According to GGA-PBEsol, a trigonal Y₃Sb₂S(10-10) slab (space group P-3m1) (7.2 Å film) has an E_vac − E_F of 3.4 eV.

At the optB88-vdW level, a monoclinic WPt₂Ni₂(110) slab (space group C2/m) (9.5 Å film) shows an E_vac − E_F of 5.0 eV.

At the DFT-LDA level, a tetragonal BaPdCuGa₂(110) slab (space group P4/nmm) (6.5 Å film) shows an E_vac − E_F of 2.9 eV.

At the GGA-PBEsol level, the (001) surface of CrRh2Te4 (space group C2/m) (5.9 Å film) shows an E_vac − E_F of 4.8 eV.

At the GGA-PBEsol level, Nb substituting for Ta (site 4 of 4) in a sheet of Ta4WSe10 (1 in 8) shows an E_vac − E_F of 5.4 eV.

At the HSE level, a (110) thin film of NiFe (about 10 Å thick ({110} on the underlying cubic axes)) shows an E_vac − E_F of 3.8 eV.

At the DFT-LDA level, a cubic CuGaGe(110) slab (space group F-43m) (6.1 Å film) shows an E_vac − E_F of 4.8 eV.

At the GGA-PBEsol level, a (110) thin film of Ti₃Sn (about 10 Å thick, with In for the outermost Sn) shows an E_vac − E_F of 4.3 eV.

According to HSE, a tetragonal MoPtNi₂(100) slab (space group I4/mmm) (9.3 Å film) has an E_vac − E_F of 4.9 eV.

At the r²SCAN level, a hexagonal CsMo₃S₃(10-10) slab (space group P6₃/m) (8.0 Å film) shows an E_vac − E_F of 2.7 eV.

At the GGA-PBEsol level, the (10-10) surface of Sc4IrCu2Zn (space group R-3m) (5.3 Å film) shows an E_vac − E_F of 3.5 eV.

At the r²SCAN level, a (110) film of CrZn4 (about 13 Å thick ({210} on the underlying cubic axes), with Ag for the outermost Zn) shows an E_vac − E_F of 4.1 eV.